Calculated properties

| Crystal | Symmetry | Theory | Result |
|---|---|---|---|
| rhombohedral Sc3AuN | #167 | DFT-r2SCAN | resistivity times mean free path along worst axis 20.4 ×10⁻¹⁶ Ω m² |
| tetragonal Ta5VW2 | #139 | DFT-r2SCAN | resistivity times mean free path along worst axis 10.3 ×10⁻¹⁶ Ω m² |
| tetragonal Ti2Pd3Cu | #99 | DFT-r2SCAN | resistivity times mean free path along worst axis 38.0 ×10⁻¹⁶ Ω m² |
| tetragonal Ca2NiPt4Si3 | #115 | DFT-r2SCAN | resistivity times mean free path along worst axis 22.1 ×10⁻¹⁶ Ω m²; spin polarisation of current 14 % |
| monoclinic Fe5Rh6Ge | #10 | DFT-r2SCAN | resistivity times mean free path along worst axis 25.8 ×10⁻¹⁶ Ω m²; spin polarisation of current 68 % |
| orthorhombic SrCaGa | #62 | DFT-r2SCAN | resistivity times mean free path along worst axis 26.3 ×10⁻¹⁶ Ω m² |
| In2Ga2Sn | P4/mbm | DFT-r2SCAN | resistivity times mean free path along worst axis 12.1 ×10⁻¹⁶ Ω m² |
| tetragonal ScIr5Al4 | #123 | DFT-r2SCAN | resistivity times mean free path along worst axis 21.8 ×10⁻¹⁶ Ω m² |
| orthorhombic CaMnAl4 | #51 | DFT-r2SCAN | resistivity times mean free path along worst axis 24.3 ×10⁻¹⁶ Ω m²; spin polarisation of current 17 % |
| Ti2TeSe3 | Pm | r2SCAN+rVV10 | resistivity times mean free path along worst axis 244 ×10⁻¹⁶ Ω m² |
| YRh12B6 | R-3m | DFT-r2SCAN | resistivity times mean free path along worst axis 14.5 ×10⁻¹⁶ Ω m² |
| tetragonal Hf5Zn | #123 | DFT-r2SCAN | resistivity times mean free path along worst axis 20.0 ×10⁻¹⁶ Ω m² |